Calculated properties

crystal	symmetry	functional	remark	result
Sr2InSn4	P21/m, #11	r2SCAN	-	plasma frequency 3.07 eV; rms Fermi velocity 5.48 ×10⁵ m/s; resistivity times mean free path 31.3 ×10⁻¹⁶ Ω m²; lowest plasma frequency 1.99 eV; highest plasma frequency 3.50 eV; resistivity times mean free path along best axis 24.9 ×10⁻¹⁶ Ω m²
HfTi3Cu2	P4mm, #99	r2SCAN	-	shear modulus 59.3 GPa; Young's modulus 155 GPa; Poisson ratio 0.30; density 7.76 g/cm³; hydrostatic bulk modulus 131 GPa; universal anisotropy index 0.56
Mn2TaSe6	C2/m, #12	r2SCAN+rVV10	-	plasma frequency 1.96 eV; rms Fermi velocity 3.22 ×10⁵ m/s; resistivity times mean free path 46.9 ×10⁻¹⁶ Ω m²; lowest plasma frequency 1.06 eV; highest plasma frequency 2.98 eV; resistivity times mean free path along best axis 23.8 ×10⁻¹⁶ Ω m²
HoCo2B2	I4/mmm	r2SCAN	metallic, and in good metals electrons carry most of the heat	electronic thermal conductivity by Wiedemann Franz at 300 K 60 W/(m K); bulk over shear modulus 1.33; longitudinal sound speed 5.99 km/s; transverse sound speed 3.67 km/s; mean sound speed 4.05 km/s; Debye temperature 535 K; minimum lattice thermal conductivity 1.5 W/(m K)
Ni7Ge4	Imm2, #44	r2SCAN	-	mean Bader charge (Ni) -0.10 e; mean Bader charge (Ge) 0.17 e
La4InAl3	R-3m, #166	r2SCAN	-	reflectance (450 nm) 67 %; reflectance (550 nm) 59 %; reflectance (633 nm) 58 %; reflectance (650 nm) 60 %
Sr3GaTi2O9	P-3m1, #164	r2SCAN	-	magnetic moment 0.1 μB/atom
K3FeF6	Fm-3m, #225	r2SCAN+U	-	magnetic moment 0.0 μB/atom